Within vdW-DF3-opt2, a substitutional lithium impurity at the germanium site (Li_Ge) (site 2 of 2) in ScGe2BiSe5 (space group P3m1, no. 156) (1 out of 8) (remark: doubtful: it includes the strain energy of another functional's geometry) is found to have an energy of substitution of -1.4 eV.
Within HSE06 hybrid DFT, the (110) LiCaCoH6 surface (space group F-43m, no. 216) (film thickness 9.4 Å) is found to have a γ_surf of 0.6 J/m^2.
Within HSE06 hybrid DFT, the (100) TiMo surface (space group Pmmn, no. 59) (film thickness 11.1 Å) is found to have a theoretical band gap of 0.0 eV.
A substitutional aluminum impurity at the cadmium site (Al_Cd) (site 6 of 7) in MgCd7SSe7 (space group P3m1, no. 156) (1 out of 21) was studied in r2SCAN meta-GGA, where its energy of substitution equals 0.5 eV.
Within r2SCAN meta-GGA, a substitutional aluminum impurity at the germanium site (Al_Ge) (site 2 of 2) in Co2Ge3O8 (space group C2/m, no. 12) (1 out of 6) is found to have a total spin moment ms of the cell of 13 Bohr magnetons.
Within r2SCAN meta-GGA, CrNi2 (space group I4/mmm, no. 139) is found to have an average DOS within approximately ±0.4 eV of the Fermi level of 1.086 states/eV per atom.
BiSeBr (space group P3m1, no. 156) was studied in HLE17, where its electron effective mass m* equals 0.41 m_0.
MgIn2HfO6 (space group R3, no. 146) was studied in LAK, where its theoretical widest DOS gap near the Fermi level EF equals 3.504 eV and its theoretical HOMO-LUMO energy gap ΔEHL equals 3.504 eV.
TaW2Mo (space group Imm2) was studied in EAM (force field) (remark: without LO-TO splitting), where its highest Γ-point phonon frequency equals 237 cm⁻¹.
Within HSE06 hybrid DFT, the (001) surface of CuBiO3 (space group P21/c) (12.6 Å film) is found to have a mean nearest-neighbour (NN) spacing of 1.878 Å, a slab thickness between the outermost nuclei of 11.33 Å and a separation of the closest pair of atoms of 1.780 Å.
Within EAM (force field), the (010) Co2PtNi4 surface (space group Imm2, no. 44) (film thickness 5.2 Å) is found to have a γ_surf of 2.1 J/m^2.
Within HSE06 hybrid DFT, the (001) TlFeBr3 surface (space group Pnma, no. 62) (film thickness 7.5 Å) is found to have a maximum local spin moment of 3.679 Bohr magnetons.
A neutral fluorine-site vacancy (V_F) (site 2 of 3) in Li2MoOF5 (space group Cm, no. 8) (27-atom cell, chemical potentials of the pure elements) was studied in N12 (remark: doubtful: it includes the strain energy of another functional's geometry), where its defect formation energy equals 5.4 eV.
Within r²SCAN+SOC, a substitutional gold impurity at the iridium site (Au_Ir) in ZrIr2Cu (space group P4/mmm, no. 123) (25% Au substitution) is found to have an average DOS within approximately ±0.4 eV of the Fermi level of 0.280 states/eV per atom.
A neutral chromium-site vacancy (V_Cr) in CrFe2Ni9 (space group P4/mmm, no. 123) (48-atom cell, chemical potentials of the pure elements) was studied in r2SCAN meta-GGA, where its defect formation energy equals 1.5 eV.
Within vdW-DF3-opt1, Ba2MgAu6Si (space group R-3m, no. 166) (remark: doubtful: it includes the strain energy of another functional's geometry) is found to have an enthalpy of formation of -0.5 eV/atom.
Within PET-OMat-S (machine-learned potential), the (11-20) AuSn2Bi surface (space group R-3m, no. 166) (film thickness 8.5 Å) is found to have a γ_surf of 0.4 J/m^2.
A substitutional iridium impurity at the molybdenum site (Ir_Mo) in wolframite-type NiMoO4 (1 out of 4) was studied in DFT (PBEsol) (remark: not the ground state), where its total spin moment ms of the cell equals 6.989 Bohr magnetons and its maximum local spin moment equals 1.298 Bohr magnetons.
A substitutional chromium impurity at the ruthenium site (Cr_Ru) in Ru2B3 (space group P63/mmc, no. 194) (1 out of 16) was studied in MACE-MPA-0 (machine-learned potential), where its energy of substitution equals 0.5 eV.
Within HISS, Hf6CN2 (space group P-31m, no. 162) is found to have an average DOS within approximately ±0.2 eV of the Fermi level of 0.557 states/eV per atom.
The (11-20) surface of Mg4CdTe5 (space group R3m) (6.8 Å film) was studied in HLE16, where its valence band maximum below the vacuum level equals 6.8 eV.
Within PET-MAD-S 1.6 (machine-learned potential), Pb4GeTe5 (space group I4, no. 79) (remark: without LO-TO splitting) is found to have a highest Γ-point phonon frequency of 142 cm⁻¹.
Cs2FeF4 (space group I4/mmm, no. 139) was studied in MS1, where its magnetic moment equals 0.6 μ_B/atom.
Co8Fe4Si3Ge (space group P4/mmm, no. 123) was studied in DFT (PBEsol) (remark: doubtful: the cells may differ in a second way, such as a distortion that only some of them made, so their differences needn't come from the stated change), where its magnetic moment equals 1.2 μ_B/atom.